DFT results

Q: What does r2SCAN give for tetragonal Ti4O5 [I4/m, tetragonal]?
A: The unit-cell parameter a is 6.596 Å and the lattice parameter c is 4.144 Å.
Measurements on Ti4O5 (I4/m) find a = 6.594 Å (ordered tetragonal superstructure, long annealed at 700 and 400 C).

Task: estimate the LDA result for tetragonal Cs2TlCl5 (100) [I4mm, tetragonal] (15.4 Å film) (remark: doubtful: it includes the strain energy of another functional's geometry).
Answer: E_surf 0.17 J m-2

Q: What does rev-vdW-DF2 give for monoclinic In3Al3As4Sb2 [Cm, monoclinic]?
A: The computed energy gap between occupied and unoccupied states is 0.149 eV.

Q: What does PBEsol give for BaFeRhP2 [I-4m2]?
A: The C33 is 126.8 GPa, the C44 is 46.12 GPa, the Hill-averaged Poisson ratio is 0.252, the aggregate compressional wave velocity VP is 5.238 km/s, the shear sound speed (polycrystalline) is 3.018 km/s and the Debye temperature (elastic) is 378.6 K.

Task: estimate the MS-PBEl result for a sheet of NbTi2Te6 [C2/m] (2 layers).
Answer: vacuum work function 4.65 eV

Q: What does r2SCAN give for monoclinic Ti3VC2N2 (010) [Cm, monoclinic] (5.9 Å film)?
A: The vacuum work function is 3.69 eV.

Q: What does HSE12s give for tetragonal CoPt (110) [P4/nmm, tetragonal] (7.6 Å film)?
A: The computed Eg is 0.00 eV.
Experimentally, bulk CoPt (P4/mmm) has a band gap of 0 eV (metallic, no gap).

Q: What does LDA give for tetragonal Pd4Te (101) [P-42_1c, tetragonal] (7.9 Å film)?
A: The vacuum work function is 4.81 eV.

Task: estimate the HSE06 result for tetragonal Y5RuCu4 (110) [P4/mmm, tetragonal] (4.8 Å film).
Answer: vacuum work function 3.15 eV

Task: estimate the r²SCAN+D3(BJ)-ATM result for orthorhombic NbW2Mo3 (010) [Cmmm, orthorhombic] (19.0 Å film).
Answer: vacuum work function 3.85 eV

Q: What does PET-OMat-S (machine-learned potential) give for MgCu3Zn2 [P63/mmc]?
A: The volume per atom is 14.0 A^3/atom.

Q: What does HSE06 give for the (110) facet of tetragonal calcium squarate (CaC4O4) [I4_1/amd, tetragonal] (4.9 Å film)?
A: The computed smallest direct gap is 5.256 eV.